Calculated properties

CaMnCl6, neutral Mn-on-Cl antisite in a sheet, 32-atom cell; HISS (remark: doubtful: a label or description may not fit the structure that was computed); calculated widest gap near the Fermi level 1.688 eV; calculated gap between filled and empty levels 1.688 eV; net spin moment of the cell 20 μB; largest spin moment on one atom 4.567 μB
Ti2Ru4Ni2Al3Si (I4mm); PBEsol+DMFT; largest lasting moment of a d shell in the paramagnet 0.067 μB; largest instantaneous moment of a d shell 1.559 μB; mass enhancement of the quasiparticles 1.137
IrWNb₆ (Amm2), substitutional tin on the niobium site (site 1 of 4), substitution level 1/24; r²SCAN+SOC; substitution energy 0.5 eV
ScAuCuGa (F-43m); DFT-PBEsol; volume 16 Å³/atom
ordered In₀.₂Al₀.₈As₀.₂Sb₀.₈ (R3m), (112̄0) surface, 6.5 Å slab; DFT-r2SCAN; electron affinity 4.8 eV
ordered Mg₀.₇₅Hg₀.₂₅Se (P4̄3m), substitutional gallium on the mercury site, substitution level 1/4; DFT (LDA) (remark: doubtful: it includes the strain energy of another functional's geometry); substitution energy 0.2 eV
cubic AlPt₃, substitutional germanium on the aluminum site, substitution level 1/8; DFT-r2SCAN; lattice constant a 3.894 Å; mean distance from the doped site to its 12 nearest neighbours 2.775 Å; change in volume per atom 0.362 %
tetragonal MoSrO₄, substitutional aluminum on the molybdenum site, substitution level 1/4; BEEF-vdW; net spin moment of the cell 3 μB; largest spin moment on one atom 0.574 μB
Cu₂Mg₂Ca₃P₄ (P3̄m1); DFT (LDA); calculated widest gap near the Fermi level 0.290 eV; calculated gap between filled and empty levels 0.290 eV
YScMn2CSi2 (Cm), Ni substituting for Mn (site 1 of 2), 1 in 8; DFT-PBEsol; density of states within about 0.4 eV of the Fermi level 0.679 states/eV per atom; spin polarisation near the Fermi level -1.37 %; net spin moment of the cell 0.500 μB; largest spin moment on one atom 0.169 μB
AgNi₂Sc (P4/mmm), substitutional lutetium on the scandium site, dopant: Lu, 25%; v2-sregTM (remark: doubtful: differences from other cells or methods may come from unequal k-meshes, smearings or other settings); density of states within about 0.4 eV of the Fermi level 0.420 states/eV per atom
Sn₆GeSi₅ (Pm), substitutional aluminum on the silicon site (site 3 of 5), substitution level 1/10; DFT-HSE06; density of states within about 0.4 eV of the Fermi level 0.147 states/eV per atom
AgAuSc (P4/mmm); DFT-r2SCAN; density of states within about 0.2 eV of the Fermi level 0.338 states/eV per atom
BiSc₄Sb₂ (I4̄2d), neutral scandium vacancy defect, 28 atoms per supercell, pure elements as reference; PET-OMAD-S (machine-learned potential); formation energy 1.3 eV
NiCO₅ (P1), neutral native oxygen interstitial, supercell size: 35 atoms; rVV10; largest spin moment on one atom 1.242 μB
ZrO₂ (C2/m); DFT-HSE06; mean distance from Zr to its 5 nearest neighbours 2.071 Å
Zn₂Pt₃Ti₂ (R3̄m), (0001) surface, 6.6 Å slab; DFT-r2SCAN; surface energy 1.0 J/m2
cubic SrTiO3 (Pm-3m), Co substituting for Ti, 1 in 8; DFT-r2SCAN (remark: doubtful: the cell's symmetry or starting geometry may have kept it from a lower structure); mean distance from the doped site to its 6 nearest neighbours 1.950 Å
VHfO₄ (C2/m); DFT-PBEsol; formation energy -2.9 eV/atom
TiTe (P4/nmm), neutral tellurium vacancy defect, in the titanium-rich limit, using a cell of 32 atoms; PET-MAD-S 1.6 (machine-learned potential) (remark: doubtful: it includes the strain energy of another functional's geometry); formation energy 1.1 eV
In₂Hf, (010) slab, ≈14 Å thick, In → Sn substitution at the outermost In sites; HISS; work function 3.9 eV
ZrTaC2 (Pmmn); DFT-r2SCAN; density of states within about 0.2 eV of the Fermi level 0.259 states/eV per atom
Fe3Co2Ni (P4mm), (110) surface, 3.5 Å film; DFT-PBEsol; density of states within about 0.2 eV of the Fermi level 1.096 states/eV per atom; spin polarisation near the Fermi level -66.61 %; largest spin moment on one atom 2.900 μB
YTlGeBr6 (P312), neutral Br interstitial, 27-atom cell, from the pure elements; DFT-PBEsol; formation energy 0.2 eV
WTa₃SeTe₇ (Cm); r²SCAN+rVV10; volume 26 Å³/atom
BaO₆Cl₂ (Fdd2), (010) surface, 6.7 Å slab; DFT-HSE06; surface energy 0.2 J/m2
CoRh₃La₈ (R3̄m), substitutional zirconium on the lanthanum site (next to 3 Rh), substitution level 1/16; DFT-HSE06; substitution energy 1.0 eV
Ga₂In₅As₃Sb₄ (Cm), substitutional germanium on the gallium site (next to 1 As and 3 Sb), substitution level 1/6; DFT-HSE06; calculated gap between filled and empty levels 0.000 eV
zinc-blende AlAs, (110) surface, 16.1 Å slab; TPSS; surface energy 0.7 J/m2
Fr2LaAgBr6 (Fm-3m), Se substituting for Br, 1 in 18; DFT-r2SCAN; substitution energy 2.7 eV
SrCoO2Br (Cmcm), neutral O vacancy, 30-atom cell; DFT-PBEsol; density of states within about 0.4 eV of the Fermi level 0.428 states/eV per atom; spin polarisation near the Fermi level -90.73 %; net spin moment of the cell 12 μB; largest spin moment on one atom 1.680 μB
SnAuCo₂ (Pmmm), biaxial ε_∥ = +1% on (100) ≡ {110}_tet; HISS (remark: doubtful: it relaxed to a cell whose proportions differ from the given one's by over 8%); density of states within about 0.4 eV of the Fermi level 0.227 states/eV per atom; spin polarisation near the Fermi level -3.76 %; largest spin moment on one atom 2.006 μB